Simulation summary

r²SCAN run on molybdenite (MoS2) in No. 194, Cl(S)–V(Mo), 2H polytype, at the measured lattice, charge -3, atom: Mo with 5 S at 2.34 to 2.40 Å and 1 Cl at 2.45 Å, 2.5 Å from the defect finished: ground-state q_Bader(Mo) = 1.30 e, change in Mo Bader charge relative to the perfect crystal = 0.06 e
LDA on r2SCAN+rVV10 geometries run on free-standing (001) slab of monoclinic (P21/c) ZrO2 with 6 cation layers, 2×1 cell, bare, doped with 1 N for O and 1 F for O per 54 Å² cell, dopants in the second cation layer (remark: not checked against measurements) finished: nitrogen dissolution energy (HF + NH3 in, H2O out) = 1.676 eV per N, dopant-induced shift in the vacuum-level step ΔE_vac (dopant side minus far side) = -0.01 eV
ωB97M-V/C-PCM//B3LYP-D4 run on oxidation by H2O2 in water of the Si-C bond of Si(OH)F2-CH2SiH3, a molecular model of SiC or SiCO, 3 further explicit waters, etchant at 1 mol/L, multistep oxidation (remark: this method missed its lab check; the change with temperature is unreliable; probably too high, as this functional overestimates saddles with a long O-O bond) finished: log10 of the Eyring rate constant per bond (s⁻¹) at 80 °C and 1 M etchant = -8.5
binary-encounter-Bethe (BEB) theory on G0W0 levels//ωB97X-D3(BJ) run on gaseous SiH3(NH2), name: aminosilane (remark: not checked against measurements) finished: Maxwellian electron-impact ionization rate coefficient at Te = 2 eV = 1.5e-16 m³/s, Maxwellian electron-impact ionization rate coefficient at Te = 3 eV = 1.4e-15 m³/s, Maxwellian electron-impact ionization rate coefficient at Te = 5 eV = 9.7e-15 m³/s, Maxwellian electron-impact ionization rate coefficient at Te = 10 eV = 5.2e-14 m³/s